First-principles data

Si(110), with one F on each top Si atom, etch step (*Si)(*SiF)SiF2 + HCl(g) → (*Si)SiClF2 + *SiHF (HCl breaking the Si-Si chain bond; once the site has reacted with 1 F2), 1.25 nm² cell by r2SCAN+rVV10 (remark: its k-points omit Γ, so the gap may be too wide) -> slab valence band maximum (VBM) including surface states, relative to vacuum, before reaction -7.08 eV, E_LUMO − E_vac of the slab before reaction -5.07 eV
Al(111) (clean surface), O atom (bonded to C, and to Al of the surface) of intact adsorbed hexafluoroacetylacetone (enol), coverage 0.91 × 10¹⁴ cm⁻² by r2SCAN ΔSCF on r2SCAN+rVV10 geometries (remark: its lab check passed, but had no case like this) -> O 1s BE (vs. EF, one-point calibration to experiment) 531.61 eV
α-cristobalite SiO2(101) with 4.9 single silanols per nm², band of the O-H stretch of OH bonded to Si (one mode per cell) at the reacting site before the step O-SiMe3* + WF6 → O-WF5* + SiMe3F (earlier: SiMe3(NMe2) binds at O-H and loses NMe2 as HNMe2), 1.6 nm² cell by r2SCAN+rVV10 (remark: such values missed their lab check in r2SCAN+rVV10) -> ω_harm 3783 cm⁻¹, Morse estimate of the anharmonic vibrational wave number 3595 cm⁻¹, harmonic vibrational frequency upon H-to-D isotopic substitution 2755 cm⁻¹
substitutional Zn on the Ni site of the Σ9(221)[1-10] symmetric tilt grain boundary in CsCl-type NiAl, solute coverage 1.35 atoms/nm² by PBEsol + Landauer transport (remark: the same calculation in r2SCAN missed its lab check on pure metals' clean boundaries; a lower structure may exist; may not be converged) -> increase in resistance-area product over the clean boundary -0.060 fΩ m², specific resistance 1.00 fΩ m², mean reflection coefficient for electrons 51.6 %, area-normalised Landauer conductance, G/A 0.5147 ×10¹⁵ S/m²
C on Si's site near the interface of SiO2 on Si0.75Ge0.25(001) strained to Si, 1.1 Å into the amorphous SiO2 from interface 1, at a site bonded to 4 O, Fermi level at the VBM of Si0.75Ge0.25, against graphite and Si by HISS (remark: one site in one model; not checked against measurements) -> E_f (q = 0) 7.63 eV
SiH3Cl adsorbed on Ru/Si-terminated CsCl-type RuSi(110) precovered with 13.4 O per nm², 0.97 nm² cell by r2SCAN+rVV10//rev-vdW-DF2 (remark: the same calculation in rev-vdW-DF2 missed its lab check on clean surfaces; the surface itself rearranges; the layer rearranges into a lower form than its reference; it may split as it lands; the layer has a lower arrangement that the search missed; may include a further rebuilding of the surface) -> E_ads (negative if bound) -0.38 eV
CHC(C)CHCHC adsorbed on the (10-11) facet of Ni2Al3 with Al as the terminating layer by rev-vdW-DF2 (remark: this method missed its lab check) -> E_f (vs. CH4(g), H2(g)) 7.14 eV
CH3CH2CH3(a) → CH3CH2CH2(a) + H(a) on the Rh(100) facet by rev-vdW-DF2 -> TS C···H distance (bond cleavage) 1.56 Å, ν_imag of the transition state (magnitude, slab frozen) 777 cm⁻¹, net Bader charge of the adsorbate at the transition state -0.01 e, ZPE difference between transition state and initial state -0.15 eV
a-InGaZnO (In:Ga:Zn = 2:3:1), O atom (neighbours Ga at 1.85 Å (which has 4 O), In at 2.09 Å (5 O), In at 2.14 Å (4 O); 2.57 Å from the defect) at an O vacancy (charge +2; the missing O was bonded to 3 In; nearest metals In at 2.2 Å, In at 2.4 Å, In at 2.7 Å, Ga at 2.8 Å and Zn at 3.3 Å), convolved with a 1 eV broadening function, energies calibrated on the observed peak of ZnO by LAK with a full core hole on r2SCAN geometries (remark: such values missed their lab check; a learned potential made the glass) -> O K-edge XANES onset energy at σ = 0.25 Mb 531.85 eV, center of mass of the O K-edge XAS spectrum between 528 and 548 eV 538.24 eV, location of the 1st of 4 maxima in the O K-edge absorption cross-section 532.9 eV, energy of the 2nd of 4 peaks in the O K-edge XANES 535.0 eV, hν at O K-edge XAS peak 3 of 4 536.9 eV, O K-edge NEXAFS peak position (4th of 4) 540.4 eV
the reaction Ta(CH2)* → Ta* + CH2* on N-terminated ε-TaN(10-11) by r2SCAN+rVV10//rev-vdW-DF2 (remark: the same calculation in rev-vdW-DF2 missed its lab check) -> activation barrier relative to the adsorbed reactant 0.85 eV
β-Si3N4(0001) with 6.0 NH2 and 6.0 NH per nm², reaction N-H* + Si(OMe)4 → N-Si(OMe)3* + MeOH (first ligand exchange), 1.50 nm² cell by transition-state theory on HSE06-D3(BJ)//r2SCAN+rVV10 (remark: r2SCAN+rVV10 missed its lab check on barriers; a higher saddle may lie on the way) -> log10(k/s⁻¹) from the adsorbed state at 100 °C -1.4, log10(k/s⁻¹) from the adsorbed state at 200 °C 1.5, log10(k/s⁻¹) from the adsorbed state at 300 °C 3.4, log10(k/s⁻¹) from the adsorbed state at 400 °C 4.8
bare w-ZnO(10-10), surface Zn atom (bonded to 3 O, and to O of the adsorbate; level with the adsorbate-free surface's top heavy atom) beside intact adsorbed MoO2Cl2, coverage 0.75 × 10¹⁴ cm⁻² by r2SCAN ΔSCF on r2SCAN+rVV10 geometries (remark: its lab check passed, but had no case like this; partly dissociated, with a bond stretched by over 18%; at best metastable, as a reacted form is lower) -> XPS chemical shift of Zn 2p3/2 from the substrate component 0.21 eV, initial-state contribution to the substrate-referenced zinc 2p3/2 binding-energy shift 0.22 eV, screening component of the substrate-referenced zinc 2p3/2 binding-energy shift -0.01 eV
clean (110) surface of AlSb, reaction Ga(CH3)3(g) → Ga(CH3)2* + CH3* (dissociative adsorption; Ga(CH3)2 goes to the Sb atom and CH3 to the Al atom) at two bonded surface atoms (bare Al and bare Sb), surface cell area 1.61 nm² by HSE06-D3(BJ)//r2SCAN+rVV10 (remark: not checked against measurements) -> reaction energy relative to the separated reactants -1.79 eV
loss of one H atom from adsorbed (CH3)2NNH2 to the Ru(0001) surface, leaving CH3N(CH2)NH2* and H*, at a CH3 precoverage of 5.9 per nm², 1.02 nm² surface supercell by r2SCAN+rVV10//rev-vdW-DF2 (remark: the same calculation in rev-vdW-DF2 missed its lab check on clean surfaces' barriers) -> activation barrier relative to the adsorbed reactant 0.39 eV, transition-state energy relative to that on the clean surface, both referenced to the gas phase 0.88 eV
amorphous indium zinc oxide with an atomic In:Zn ratio of 1:2, O atom (bonded to 2 In and 2 Zn; 3.94 Å from the defect) (the higher in coupling of 2 such) at an O vacancy holding two H (charge +2; as one H on metal and a hydroxyl; the missing O was bonded to 2 In and 2 Zn; nearest metals In at 2.1 Å, Zn at 2.1 Å, Zn at 2.4 Å, In at 2.8 Å and Zn at 3.0 Å) by HSE06 on r2SCAN geometries (remark: such values missed their lab check; a learned potential made the glass) -> ¹⁷O quadrupolar coupling constant C_Q 1.82 MHz
cubic platinum dialuminide (PtAl2) [#225], Ti-on-Al substitution by r2SCAN meta-GGA -> QTAIM atomic charge q(Ti) 1.53 e, local magnetic moment on Ti 0 μ_B, trace of the relaxation volume tensor 2.7 Å³, minimum Ti-Pt distance 2.55 Å, minimum Ti-Al distance 2.99 Å
heavily tin-doped AlN (P63mc, 6.25% of the aluminum replaced, 3.0×10²¹ dopant atoms/cm³), regularly spaced neutral dopants, constrained to the pristine r2SCAN cell, no SO coupling by LAK on r2SCAN geometries (remark: not checked against measurements) -> theoretical mean energy of the minority-spin Sn s level in the gap (above the valence band edge) 5.29 eV, theoretical bottom of the minority-spin Sn s level in the gap (above the valence band edge) 5.09 eV, theoretical top of the minority-spin Sn s level in the gap (above the valence band edge) 5.53 eV, filling of the minority-spin Sn s level in the gap 0.0 %, share on Sn of the minority-spin Sn s level in the gap 32 %
(2×1) Ge(100) with I on every dimer atom, one each, etch step (*Ge)2(*GeI)GeI + H2O(g) → (*Ge)2GeI(OH) + *GeHI (H2O breaking the Ge-Ge dimer bond), surface unit cell of 1.28 nm² by transition-state theory on r2SCAN+rVV10 (remark: this method missed its lab check on barriers) -> log10 r (r in s⁻¹ per free site) from the gas phase at 1 Torr, 25 °C -28.2, log10 r (r in s⁻¹ per free site) from the gas phase at 1 Torr, 250 °C -15.2, log10 r (r in s⁻¹ per free site) from the gas phase at 1 Torr, 600 °C -8.1, log10(k/s⁻¹) from the adsorbed state at 25 °C -22.3, log10(k/s⁻¹) from the adsorbed state at 250 °C -8.2
amorphous Ga-Zn oxide (Ga:Zn = 1:2), Zn atom (bonded to 4 O at 1.94 to 2.02 Å), defect-free, quenched sample 3 by r2SCAN meta-GGA (remark: such values missed their lab check; a learned potential made the glass; the sign means little, as η is near 1) -> electric quadrupole interaction constant C_Q(⁶⁷Zn) -19.6 MHz, quadrupolar asymmetry 0.94
organosilica glass (SiCOH) with Si:CH3 = 3:1 (model composition Si30C10O55H30), reaction Si-O + H2S → Si-SH + H-O of one molecule with one Si-O bond, activated complex for one scissile bond (1.63 Å, chosen for a low TS), attacked Si center bound to 4 O, leaving-group O to 2 Si at 126° to the scissile bond by r2SCAN+rVV10 (remark: the glass is a bond-switching model) -> attacked-Si Bader charge 3.16 e, q_Bader(leaving O) -1.53 e, AIM charge on the sulfur atom from the reactant molecule -0.42 e, atoms-in-molecules (AIM) net charge of the transferred hydrogen 0.47 e
a-InGaZnO (In:Ga:Zn = 5:1:6), Zn atom (neighbours O at 1.99, 2.06 and 2.07 Å; H at 1.64 Å; nearest metal In at 2.90 Å; 1.64 Å from the defect) at an O vacancy with one H 2.7 Å away (charge -1; as H on metal; the missing O was bonded to 1 In, 1 Ga and 1 Zn; the metals nearest to the vacant site are Ga at 1.6 Å, Zn at 1.7 Å, In at 2.3 Å, Zn at 3.2 Å and Zn at 3.7 Å) by LAK ΔSCF on r2SCAN geometries (remark: not checked against measurements; a learned potential made the glass; it may ionize in a larger cell; metals trap two of the electrons, and in HSE06 such forms are almost never as stable as charge +1; without the cell's charged background, about 0.2 eV higher per unit of positive charge) -> ΔEB(Zn 2p) with respect to the pristine-film Zn average -0.14 eV
luzonite Ga3AlAs4 [P-43m], P on As's site, an ordered alloy by HSE06 hybrid DFT -> single stable charge state of the dopant 0.00 e
the aqueous oxidation of the Si-Si bond of SiH2(OH)-SiH3 (a cluster model of silicon) by ClO⁻, 3 further explicit waters, etchant at 1 mol/L, one-step oxidation by DLPNO-CCSD(T)/CBS//B3LYP-D4 plus ωB97M-V/SMD solvation (remark: this method missed its lab check) -> relative Gibbs energy of the pre-reactive complex (25 °C, separated reactants as zero) 20.3 kJ mol⁻¹, Gibbs energy of the transition state relative to the separated reactants (2 Si-O bonds form, Si-Si breaks and O-Cl breaks, 25 °C) 41.6 kJ/mol, Gibbs free energy of the product complex relative to the separated reactants at 25 °C -497.6 kJ mol⁻¹
Fe/Ir(100), single adatom at a close-packed step by transition-state theory on r2SCAN+rVV10 (remark: this method missed its lab check on barriers; the prefactor is assumed, and may be tenfold off) -> frequency per pathway of exchange descent at the step edge at 25 °C 3.6e-16 s⁻¹, frequency per pathway of exchange descent at the step edge at 100 °C 1.6e-10 s⁻¹, frequency per pathway of exchange descent at the step edge at 250 °C 0.00043 s⁻¹, frequency per pathway of exchange descent at the step edge at 400 °C 1.6 s⁻¹
rutile titanium dioxide, Ir-on-Ti substitution, charge +1, spin 1, about D2h symmetry, nucleus: O with 3 Ti at 1.94 to 1.97 Å, 4.08 Å from the atom with the most spin, mean of 8 alike by HSE06 hybrid DFT -> oxygen-17 hyperfine interaction tensor eigenvalue closest to zero 0.01 MHz, ¹⁷O HFC principal value Aii (second largest in magnitude) 0.07 MHz, largest-magnitude principal value of the ¹⁷O hyperfine tensor -1.30 MHz, A_iso^core(¹⁷O) 0.27 MHz
cubic La2O3 [Ia-3], interstitial K by r2SCAN with HSE06 band edges (remark: a lower state may be missing; a further charge may be stable) -> highest stable charge state 1 e, lower end of the stable charge-state range 0.00 e
perovskite SrZrO3 supercell of 8 formula units with 1 Zr replaced by Y and 1 H added interstitially, most stable configuration found, fully relaxed, P1 symmetry, pseudocubic a ≤ b ≤ c by DFT-LDA (remark: not checked against measurements; the cell is polar, so this may be a frozen ferroelectric's response; includes local shifts around the defects) -> formal-charge ionic polarization 2.4 μC/cm2
isolated Rh adatom at the A step of stepped Os(0001) (square microfacet) by RPBE (remark: the same calculation in r2SCAN+rVV10 missed its lab check on metal adatoms) -> energy change on adsorbing a free atom at the step's foot (negative if bound) -5.792 eV
amorphous indium gallium oxide with an atomic In:Ga ratio of 1:1, In atom (bonded to 6 O at 2.07 to 2.36 Å), pristine structure from quench run 8 by r2SCAN meta-GGA (remark: such values missed their lab check, which had only other elements; a learned potential made the glass) -> ¹¹⁵In quadrupolar coupling constant C_Q 179 MHz, quadrupolar asymmetry 0.63
amorphous InGaZnO4 quenched at 3 K/ps, interstitial H (charge 0; as H on metal; nearest metals In at 2.0 Å, Ga at 2.1 Å, Ga at 2.7 Å, Ga at 2.7 Å and In at 2.8 Å) by HSE06 hybrid DFT (remark: not checked against measurements; a learned potential made the glass; the structure isn't a minimum in HSE06) -> energy of this form relative to the mean of the charge states either side, positive when it is never stable, counting only the hydride at -1 2.45 eV
cubic copper (Cu) [#225], cleavage through a sheet of Mo on Cu sites in the (100) plane, 3.92 Mo atoms/nm² (1 per 4 primitive surface cells), charge-neutral supercell, cleaved between atomic layers 1.79 Å apart by r2SCAN meta-GGA -> unrelaxed E_sep (opening δ = 0.25 Å) 0.280 J/m2, unrelaxed E_sep (opening δ = 0.45 Å) 0.709 J/m2, unrelaxed E_sep (opening δ = 0.59 Å) 1.057 J/m2, unrelaxed E_sep (opening δ = 0.65 Å) 1.207 J/m2, unrelaxed E_sep (opening δ = 0.9 Å) 1.805 J/m2, unrelaxed E_sep (opening δ = 1.4 Å) 2.711 J/m2
CoSi2(111)/bilayer graphene coincidence interface with Si-terminated CoSi2, Ru on a Si site, most stable site, solute coverage 1 atom/1.10 nm², coincidence of 3:7 surface cells, twist angle 10.9°, in-plane strain in graphene of 0.1% and 0.1% by r2SCAN+rVV10 (remark: an idealized interface, with no sites tried inside the graphene) -> distance from the Ru solute to the nearest Si atom 2.40 Å, distance from the Ru solute to the nearest Co atom 2.61 Å, Ru solute charge from Bader analysis -0.75 e, V_Vor(Ru solute) 11.4 Å³